DFT results

Within r2SCAN + Kubo-Greenwood on PBEsol geometries, antisite disorder in TaSi2 (space group P6222) (long-range order parameter 0.90, where 1 is ordered and 0 random, atoms at rest, averaged over directions) (remark: not checked against measurements) is found to have a ρ_0 of 140 uOhm cm.
Within harmonic transition-state theory on rev-vdW-DF2, the reaction TiF4* + SiH3* → TiF3* + SiH3F* on Si-terminated C49-TiSi2(021) (axes a < c < b) (remark: this method missed its lab check on barriers; the surface itself rearranges; only an estimate, as no saddle converged; further bonds break past the saddle) is found to have a log10(k_rev/s⁻¹) at 300 °C, per site at unit coverages of 6.9.